DFT results

When YScS2 in P4/mmm is calculated with PET-OMAD-S (machine-learned potential), the bulk elastic modulus is 99 GPa.
We ran PET-OMat-S (machine-learned potential) on RbKZn2As2 in P-3m1 and found that its elastic stiffness c44 is 13.08 GPa, its VRH Poisson's ratio is 0.197, its longitudinal acoustic velocity (polycrystalline average) is 3.890 km/s, its polycrystalline transverse sound velocity is 2.390 km/s and its Debye temperature from elastic constants is 257.1 K.
We ran optPBE-vdW on LiBSiO4 in I-4 and found that its ΔH_f is -2.74 eV per atom.
When Ag2AuSn2 in P3m1 is calculated with PET-OMat-S (machine-learned potential), the mean atomic volume is 22.9 A^3/atom.
We ran r²SCAN on ZnScGaS3Te in P1 and found that its ε(0) is 9.9.
We ran r²SCAN on Al3P2Sb in P3m1 (-2.4% uniaxial strain along [11-20]) and found that its wavenumber of the lowest-lying optical phonon at the Brillouin zone centre (negative if imaginary) is 64.50 cm-1, its lattice thermal conductivity (κ_xx + κ_yy + κ_zz)/3 at 300 K is 34.29 W/m-K, its lattice thermal conductivity perpendicular to the c axis at 300 K is 41.98 W/m-K, its c-axis κ_lat at 300 K is 18.90 W/m-K and its isotopically pure lattice thermal conductivity κ_pure at 300 K, averaged over x, y and z is 34.77 W/m-K.
We ran rVV10 on W2Mo2Te5Se3 in Pm and found that its mean atomic volume is 24.7 A^3/atom.
We ran PET-OMat-S (machine-learned potential) on Zr2Si in I4/mcm (+0.8% biaxial strain in the (001) plane) (remark: without LO-TO splitting) and found that its top zone-centre optical mode is 324 cm-1.
When Pt8PdAu3 in C2/m is calculated with EAM (force field), the isotropic shear modulus μ (Hill approximation) is 42.56 GPa, the polycrystalline Young's modulus (Hill) is 120.2 GPa, the maximum phonon frequency at Γ (simulation cell) is 166.7 cm-1, the ΔE_mix vs. I4/mmm Pt2Pd and I4/mmm Pt2Au is -0.264 meV per atom, the VRH Poisson's ratio is 0.412 and the longitudinal acoustic velocity (polycrystalline average) is 3.763 km/s.
When CoAsO4 in C2/m is calculated with vdW-DF3-opt1, the mean atomic volume is 10.5 A^3/atom.
As measured, V3Si (Pm-3n) has a formation enthalpy of -154.9 kJ/mol (cubic). When cubic V3Si is calculated with DFT-LDA, the ΔH_f is -0.51 eV per atom.
When Cu3N in Pm-3m (+0.8% biaxial strain in the (110) plane) is calculated with HSE, the wavenumber of the lowest-lying optical phonon at the Brillouin zone centre (negative if imaginary) is 103.8 cm-1.